Calculated properties

BaCsBr3 (No. 62) (with the lattice vectors of CsPbBr3) was studied in r2SCAN, where its effective mass of electrons equals 0.80 m_e.

A two-dimensional crystal of BiSnSbTe4 (both in-plane lattice constants changed by -3%) was studied in PW91, where its effective mass of electrons equals 0.11 m_e.

AlLaO3 (No. 74) (under 4.5 GPa) was studied in PBE, where its effective mass of electrons equals 0.62 m_e.

Within PBE+D3(BJ), ordered In0.75Ga0.25S (No. 6) is found to have an effective mass of electrons of 0.16 m_e.

TiSi2O6 (No. 21) was studied in PBE (remark: doubtful), where its effective mass of electrons equals 3.13 m_e.

Within PBEsol, GaScYN3 (No. 156) is found to have an effective mass of electrons of 0.35 m_e.

Within PBE, VLiK2S4 (No. 70) is found to have an effective mass of electrons of 1.71 m_e.

Within r2SCAN, Cd2Mg2STe3 (No. 25) is found to have an effective mass of electrons of 0.18 m_e.

Ga2B3N3P2 (No. 8) was studied in PBEsol, where its effective mass of electrons equals 0.39 m_e.

GaBP2 (No. 187) was studied in rVV10, where its effective mass of electrons equals 0.36 m_e.

AlGaTlP3 (No. 44) was studied in PBE+D3, where its effective mass of electrons equals 0.07 m_e.

In2CdSe2Te2 (No. 39) was studied in PBE, where its effective mass of electrons equals 0.10 m_e.

TaO2Br (No. 123) was studied in PBEsol (remark: doubtful), where its effective mass of electrons equals 0.36 m_e.

Within PBE, NbLa3O7 (No. 63) (-4.5% axial strain in the [100] direction) (remark: doubtful) is found to have an effective mass of electrons of 1.28 m_e.

InYAl2N4 (Pm) was studied in PBE, where its effective mass of electrons equals 0.21 m_e.

WSSe (No. 8) ((100) biaxial strain, ε = -0.8%) was studied in LDA (remark: doubtful), where its effective mass of electrons equals 0.45 m_e.

Within PBE+D3(BJ), ordered HfS0.4Se1.6 (No. 164) (remark: doubtful: the gap is so narrow that the bands may be inverted) is found to have an effective mass of electrons of 0.43 m_e.

Within PBEsol, InGaAlP3 (P3m1) is found to have an effective mass of electrons of 0.12 m_e.

ZrSnBa2O6 (No. 123) was studied in vdW-DF, where its effective mass of electrons equals 0.39 m_e.

ordered Ge0.7Si0.3 (No. 160) was studied in PBEsol (remark: doubtful), where its effective mass of electrons equals 0.04 m_e.

Within PBE, TaScBa2O6 (No. 25) ((010) biaxial strain, ε = -1%) is found to have an effective mass of electrons of 0.45 m_e.

Within GFN1-xTB (tight binding), anatase TiO2 ((100) biaxial strain, ε∥ = -3%, ε⊥ = 0) (remark: doubtful) is found to have an effective mass of electrons of 0.94 m_e. Experimentally, unstrained TiO2 (anatase, I41/amd) has an electron mass of 1 m_e (approximate).

BiHfBaNaO6 (No. 129) was studied in PBE (remark: doubtful), where its effective mass of electrons equals 0.37 m_e.

Within PBEsol, TiZrBa2O6 (No. 25) ((001) biaxial strain, ε = -1%) is found to have an effective mass of electrons of 0.70 m_e.